| Compound | System | Functional | Remark | Fermi contact term for ¹¹⁵In [MHz] | A$_{min}$(¹¹⁵In) (hyperfine principal value of smallest magnitude) [MHz] | A$_{mid}$(¹¹⁵In) (hyperfine principal value of intermediate magnitude) [MHz] | Strongest principal hyperfine coupling to the indium-115 nucleus [MHz] |
|---|---|---|---|---|---|---|---|
| amorphous form of InGaZnO$_{4}$ | In atom (neighbours O at 2.05, 2.08, 2.13, 2.15 and 2.20 Å; nearest metal Zn at 2.98 Å; 3.14 Å from the defect) at an O vacancy holding one H (charge 0; as H on metal; the missing O was bonded to 1 In, 1 Ga and 2 Zn; nearest metals Zn at 2.0 Å, Zn at 2.0 Å, Ga at 2.5 Å, In at 2.6 Å and Ga at 3.3 Å) | DFT-r2SCAN | not checked against measurements; a learned potential made the glass; this method's Ga and In couplings were 30 to 70% too small in two measured radicals; the isotropic part lacks core polarization; this form is never the stable one in HSE06 | 48.4 | 44.8 | 45.4 | 55.1 |